DFT-PBEsol gives Ag2ZnSiSe2Te2 [C2] a volume of 26.1 Å³/atom.
DFT-PBEsol gives SrP$_{2}$PtO$_{6}$ [R$\bar{3}$m] a volume of 12.6 Å³/atom.
DFT-PBEsol gives NiRu$_{5}$W$_{2}$ [Amm2] (+2% equibiaxial strain in (001), other strain components zero) an energy relative to the unstrained cell of 25.07 meV/atom and a mean in-plane stress, positive in tension of 14.05 GPa.
PET-MAD-S 1.6 (machine-learned potential) predicts that LuYSb [P4/nmm] has a lowest optical phonon at the zone centre (negative if imaginary) of 68.30 cm⁻¹.
DFT (LDA) predicts that GaAl$_{2}$P$_{2}$As [I4mm] has a density of states within about 0.2 eV of the Fermi level of 0.436 states/eV per atom.
HISS gives Rh$_{2}$NbMg [Fm$\bar{3}$m] (with the lattice vectors of MgNbFe$_{2}$) a density of states within about 0.2 eV of the Fermi level of 0.639 states/eV per atom, a mean Fermi velocity of 3.596 10⁵ m/s, an elastic constant C11 of 57.17 GPa, an elastic constant C12 of 186.2 GPa and an elastic constant C44 of 54.66 GPa.
DFT-HSE06 predicts that BaSbAs [P2$_{1}$/m] has a computed band gap of 0.00 eV.
DFT-HSE06 predicts that Sr$_{2}$SbI [R$\bar{3}$m] has a computed smallest direct gap of 2.082 eV, a hole mass (harmonic mean over directions) of 0.535 m_e, a shear modulus (Hill average) of 13.43 GPa, a Young's modulus (Hill average) of 33.71 GPa, an elastic constant C11 of 46.78 GPa and an elastic constant C12 of 15.07 GPa.